α-cristobalite SiO2(101) surface with 4.9 single silanol groups per nm², C atom (in C5H5O3Ru; bonded to H, 2 C and Ru; one of 3 alike) of the adsorbed product of the step O-Ru(C5H5)* + O3 → O-Ru(C5H5O3)* (earlier: RuCp2 binds at O-H and loses Cp as CpH), surface coverage 0.61 nm⁻²
functional: PBEsol ΔSCF on r2SCAN+rVV10 geometries
remark: not checked against measurements; the product may have lower forms
core-level C 1s binding-energy shift (relative to C bonded to H, 2 C and Ru in gaseous RuCp2): 0.09 eV

bare monoclinic HfO2(-111), C atom (in C5H7O2; bonded to O and 2 C; one of 2 alike) of reacted acetylacetone (enol) (split into C5H7O2 (on Hf) and H (on O)), coverage 0.76 per nm²
functional: PBEsol ΔSCF on r2SCAN+rVV10 geometries
remark: not checked against measurements; other products may be lower; less sure, as electrons probably drifted into a level that the hole pulls down
C 1s binding energy shift referenced to the C bonded to O and 2 C in gas-phase Hacac, C-O bond length 1.25 Å, C-C bond lengths 1.43 to 1.50 Å: -0.58 eV

hydrogen-passivated Si(100)-2×1 surface with a single H on every dimer atom, C atom (in C7H7O; bonded to H and 2 C; one of 5 alike) of reacted benzaldehyde (turned into C7H7O (with H from the slab, on Si)), surface coverage 0.85 nm⁻²
functional: r2SCAN ΔSCF on r2SCAN+rVV10 geometries
remark: not checked against measurements; other products may be lower
core-level C 1s binding-energy shift (relative to C bonded to H and 2 C in gaseous benzaldehyde, a mean over 5 such atoms): -1.64 eV
initial-state part of the C 1s shift (relative to C bonded to H and 2 C in gaseous benzaldehyde, a mean over 5 such atoms): -0.32 eV
final-state (screening) part of the C 1s shift (relative to C bonded to H and 2 C in gaseous benzaldehyde, a mean over 5 such atoms): -1.32 eV

amorphous Al2O3 with 7.2 OH per nm², C atom (in a molecule with no bond to the surface; bonded to H, N and 2 C; one of 2 alike) of intact adsorbed SiH3(NiPr2), coverage 0.90 per nm²
functional: PBEsol ΔSCF on r2SCAN+rVV10 geometries
remark: not checked against measurements; one small patch, and a learned potential made the glass; the surface is metastable, as it has a lower form
core-level C 1s binding-energy shift (relative to C bonded to H, N and 2 C in gaseous SiH3(NiPr2)): -0.53 eV